First-principles data

1. amorphous ternary oxide containing indium and gallium in a mole ratio of 3 to 1, Ga atom (bonded to 4 O at 1.81 to 1.89 Å) (the higher in coupling of 2 such), melt-quench model no. 1, without defects: r2SCAN (remark: such values missed their lab check; a learned potential made the glass) ⁷¹Ga C_Q 19.0 MHz, ηQ 0.56
2. amorphous InGaZnO4 (cooled at 270 K/ps), Ga atom (bonded to 4 O; 3.32 Å from the defect) at an O vacancy holding one H (charge +1; as H on metal; the missing O was bonded to 2 In, 1 Ga and 1 Zn; nearest metals Ga at 1.8 Å, Zn at 2.2 Å, In at 2.6 Å, In at 2.8 Å and Ga at 3.3 Å): r2SCAN (remark: such values missed their lab check; a learned potential made the glass) ⁷¹Ga C_Q 13.6 MHz, ηQ 0.35
3. surface reaction RhCl(CO)₂(ads) + B(ads) → Rh(CO)₂(ads) + BCl(ads) on Rh(111): harmonic transition-state theory on optB88-vdW//rev-vdW-DF2 (remark: the same calculation in rev-vdW-DF2 missed its lab check on barriers) log10 of the forward rate coefficient in s⁻¹ per surface site at 200 °C, for unit coverages of the reactants 8.8, log10 of the forward rate coefficient in s⁻¹ per surface site at 300 °C, for unit coverages of the reactants 9.5, log10 of the forward rate coefficient in s⁻¹ per surface site at 400 °C, for unit coverages of the reactants 10.0, log10 of the reverse reaction rate per site in s⁻¹ at unit coverages and 300 °C 5.4
4. alpha-quartz SiO2 (space group P3221), Y on Si's site, charge 0, spin 1/2, about C1 symmetry, nucleus: O with 1 Si at 1.58 Å and 1 Y at 2.07 Å, 2.83 Å from the atom with the most spin: r2SCAN on HSE06 geometries electric quadrupole interaction constant eQV_zz/h of O-17 -2.17 MHz, Voronoi spin population of the atom 0.050 electrons
5. otherwise H-covered Si(110), band of the bend of SiH bonded to Ge and two Si (2 modes per cell) at the reacting site before the step SiH2Cl2(g) → SiH2Cl* + Cl* (at two bonded surface atoms (bare Ge and bare Ge)), 1.3 nm² cell: PBEsol intensity-weighted band center in the harmonic approximation 578 cm⁻¹
6. C14 Laves phase ZrRe₂, r2SCAN-relaxed structure: HSE06 + Boltzmann transport with a constant mean free path (remark: not checked against measurements) transverse ordinary magnetoresistance Δρ/ρ0 (three-axis mean, B × mean free path = 100 T·nm) 0.96 %, transverse ordinary magnetoresistance Δρ/ρ0 (three-axis mean, B × mean free path = 1000 T·nm) 33 %, ordinary (orbital) longitudinal magnetoresistance averaged over three axes at a field–mean-free-path product of 100 T nm 0.30 %, ordinary (orbital) longitudinal magnetoresistance averaged over three axes at a field–mean-free-path product of 1000 T nm 6.3 %
7. gas-phase dissociative ionization e⁻ + InMe3(OH2) → InMe3 + H2O⁺ + 2 e⁻: ωB97M-V//ωB97X-D3(BJ) (remark: not checked against measurements) 0 K thermochemical threshold energy 12.88 eV
8. gaseous CF3CH2, name: 2,2,2-trifluoroethyl radical: ωB97M-V//ωB97X-D3(BJ) EA_ad 1.49 eV
9. aqueous reaction HF + [Si(OH)3(OB(OH)3)]⁻ → [B(OH)4]⁻ + SiF(OH)3, 1 M undissociated species in pure water, implicit solvent only: PBE0-D3(BJ)/SMD//B3LYP-D4 (remark: ωB97M-V favors borates' fluorination far too much, to judge by measurements; the continuum hydrates HF too weakly; continuum solvation is poor at so high a charge) ΔG of reaction (25 °C) -22.2 kJ/mol
10. N₂H₄/Mo(111): RPBE//rev-vdW-DF2 (remark: the same calculation in rev-vdW-DF2 missed its lab check on binding energies) free energy of adsorption with harmonic vibrational contributions at 200 °C and 10 Pa 0.56 eV, free energy of adsorption with harmonic vibrational contributions at 300 °C and 10 Pa 0.81 eV, free energy of adsorption with harmonic vibrational contributions at 400 °C and 10 Pa 1.06 eV
11. non-crystalline In–Ga–Zn oxide with [In]:[Ga]:[Zn] = 1:1:4, In atom (neighbours O at 2.08, 2.09, 2.13, 2.15 and 2.15 Å; nearest metal Zn at 2.88 Å; 4.83 Å from the defect) at an O vacancy (charge +1; the missing O was bonded to 1 In and 2 Zn; nearest metals Zn at 1.6 Å, Zn at 1.7 Å, Zn at 2.7 Å, In at 3.0 Å and In at 3.1 Å): HSE06 on r2SCAN geometries (remark: a learned potential made the glass; it may ionize in a larger cell; this form is never the stable one in HSE06) spin-up minus spin-down s-electron count in the atomic PAW sphere 0.002 electrons, p contribution to the atom's net spin in its projector augmented-wave (PAW) sphere 0.001 electrons, d spin density integrated over the atom's PAW sphere 0.000 electrons
12. unsupported (100) nanosheet comprising 6 cationic layers of m-Hf₀.₅Zr₀.₅O₂ (P21/c), alternate-plane Hf/Zr ordering, ε_biaxial = -1.5%, bare surfaces: r2SCAN+rVV10 (remark: not checked against measurements; the k-mesh can miss a band edge) ionisation energy (mean of both faces) 7.54 eV, electron affinity χ (two-surface average) 3.39 eV, computed bandgap energy (counting any surface states) 4.15 eV